DFT results

Crystal & System & Method & Remark & Result \\
\hline
clean tungsten (110) surface & reaction Hf(NMe2)4 → Hf(NMe2)3* + NMe2* (Hf(NMe2)4 = tetrakis(dimethylamido)hafnium) at a full inhibitor layer of chlorotrimethylsilane (bound by SiMe3Cl → SiC3H9* + Cl*; 2.0 per nm²), 1.48 nm² cell & rev-vdW-DF2//r2SCAN+rVV10 & not checked against measurements; from a constrained structure, not a true saddle; the inhibitors move aside, over an unknown barrier & transition-state energy referenced to the reactants at infinite separation 0.12 eV; reaction barrier from the adsorbed state 0.95 eV; transition-state energy difference between the inhibited and uninhibited surfaces (inhibited − uninhibited, each at its best site) 3.12 eV \\
amorphous Al$_{2}$O$_{3}$ film surface with an areal OH density of 7.2/nm² & reaction O-H* + WCl5 → O-WCl4* + HCl at a full inhibitor layer of (dimethylamino)trimethylsilane (bound by SiMe3(NMe2) + H* → SiC3H9* + C2H7N; 2.7 per nm²), less one molecule per cell,, 1.11 nm² cell & rev-vdW-DF2//r2SCAN+rVV10 & not checked against measurements; an unconfirmed saddle; one patch of a glass that a learned potential made; the slab has a lower form & transition-state energy referenced to the reactants at infinite separation -1.19 eV; reaction barrier from the adsorbed state 0.17 eV; transition-state energy difference between the inhibited and uninhibited surfaces (inhibited − uninhibited, each at its best site) 0.01 eV \\
amorphous SiO$_{2}$ film surface with an areal OH density of 4.1/nm² & reaction O-H* + TiBr4 → O-TiBr3* + HBr, 1.45 nm² cell & ωB97M-V//r2SCAN+rVV10 & r2SCAN+rVV10 missed its lab check on barriers; a higher saddle may lie on the way; a lower path may exist; one patch of a glass that a learned potential made; the slab has a lower form & transition-state energy referenced to the reactants at infinite separation -0.17 eV \\
TiN(100) (clean surface) & reaction [C5H7O2]* + Mo(NMe2)4 → NMe2* + [C5H7O2]Mo(NMe2)3* (Mo(NMe2)4 = tetrakis(dimethylamido)molybdenum) at a full inhibitor layer of acetylacetone (enol) (bound by Hacac → C5H7O2* + ½ H2; 3.4 per nm²), 1.78 nm² cell & rev-vdW-DF2//r2SCAN+rVV10 & not checked against measurements; a structure isn't fully relaxed; from a constrained structure, not a true saddle; its electronic state is in doubt & transition-state energy referenced to the reactants at infinite separation 3.99 eV; reaction barrier from the adsorbed state 4.48 eV \\
amorphous HfO$_{2}$ film surface with an areal OH density of 6.7/nm² & reaction O-[C5H13O2Si]* + Hf(NMe2)4 → O-Hf(NMe2)3* + [C5H13O2Si]NMe2* (Hf(NMe2)4 = tetrakis(dimethylamido)hafnium) at a full inhibitor layer of trimethoxy(propyl)silane (bound by Si(nPr)(OMe)3 + H* → SiC5H13O2* + CH4O; 2.5 per nm²), 1.19 nm² cell & optB88-vdW//r2SCAN+rVV10 & not checked against measurements; from a constrained structure, not a true saddle; one patch of a glass that a learned potential made & transition-state energy referenced to the reactants at infinite separation 2.44 eV; reaction barrier from the adsorbed state 3.36 eV \\
a-Si$_{3}$N$_{4}$ with 4.3 NH$_{2}$/nm² and 4.3 NH/nm² & reaction Ru(dmbd)(CO)3 → RuC9H10O3(NH2)* (in which the surface's Si-N bond parts, with what it took from the surface in brackets; Ru(dmbd)(CO)3 = tricarbonyl(2,3-dimethylbutadiene)ruthenium) at a full inhibitor layer of acetylacetone (enol) (bound by Hacac + NH2* → C5H7O2* + NH3; 3.4 per nm²), less one molecule per cell,, 1.16 nm² cell & r2SCAN+rVV10 & not checked against measurements; its edge-sharing tetrahedra may be unusually reactive; one patch of a glass that a learned potential made; the slab has a lower form & transition-state energy referenced to the reactants at infinite separation 0.96 eV; reaction barrier from the adsorbed state 1.75 eV; transition-state energy difference between the inhibited and uninhibited surfaces (inhibited − uninhibited, each at its best site) -0.03 eV; E(adsorbed products) − E(separated reactants) 0.50 eV \\
clean copper (111) surface & reaction HfCp(NMe2)3 → Hf(C5H5)(NMe2)2* + NMe2* (HfCp(NMe2)3 = (cyclopentadienyl)tris(dimethylamido)hafnium) at a full inhibitor layer of butyl(dimethylamino)dimethylsilane (bound by SiMe2(nBu)(NMe2) → SiC8H20N* + ½ H2; 1.3 per nm²), 1.48 nm² cell & r2SCAN+rVV10 & not checked against measurements; the inhibitors move aside, over an unknown barrier & transition-state energy referenced to the reactants at infinite separation 0.62 eV; reaction barrier from the adsorbed state 1.56 eV; transition-state energy difference between the inhibited and uninhibited surfaces (inhibited − uninhibited, each at its best site) 1.39 eV; E(adsorbed products) − E(separated reactants) 0.43 eV \\
clean ruthenium (0001) surface & reaction Hf(NMe2)4 → C8H23HfN4* + H* (by C-H scission; Hf(NMe2)4 = tetrakis(dimethylamido)hafnium) at a full inhibitor layer of pivalic acid (bound by tBuCOOH → C5H9O2* + ½ H2; 3.8 per nm²), less one molecule per cell,, 1.57 nm² cell & optB88-vdW//r2SCAN+rVV10 & not checked against measurements; the inhibitors move aside, over an unknown barrier & transition-state energy referenced to the reactants at infinite separation -0.41 eV; reaction barrier from the adsorbed state 0.86 eV; transition-state energy difference between the inhibited and uninhibited surfaces (inhibited − uninhibited, each at its best site) 2.32 eV; E(adsorbed products) − E(separated reactants) -0.62 eV \\
non-crystalline ZrO$_{2}$ & reaction Zr-O + NH3 → Zr-NH2 + H-O of one molecule with one Zr-O bond, mean over 2 typical bonds & r2SCAN on r2SCAN+rVV10 geometries & barely checked against measurements; a learned potential made the glass; probably about 0.2 eV too low, to judge by coupled cluster on molecules; the search is unsure in glasses with a metal; the molecule may have easier ways to react; at some sites the attacked bond doesn't fully break; at some sites it includes a lasting rearrangement of the glass & transition state energy E$_{TS}$ (referenced to the free gas and pristine glass) 3.01 eV \\